First-principles data

Crystal	Space group	System	Functional	Remark	Result
Ge1 Ni1 Ti1	P-62m, no. 189	pressurized to 10 GPa	PBEsol	-	V/N 13 Å3/atom
Bi1 Li9 Sb2	Immm, no. 71	+1.5% biaxial strain in (001), no Poisson relaxation	PBEsol	doubtful	electron effective mass 0.36 mₑ
MoSi2-type Cr2Al	-	[100] axis strained uniaxially by +1%	LDA	-	electronic DOS in a window of about ±0.2 eV centered on the Fermi energy 0.874 states/eV per atom; avg. Fermi velocity vF 2.678 10⁵ m/s
Ga1 Hf1 Li1 Pt1	F-43m, no. 216	-	MACE-MPA-0 (machine-learned potential)	without LO-TO splitting	maximum zone-center phonon frequency (no LO-TO splitting) 407 cm⁻¹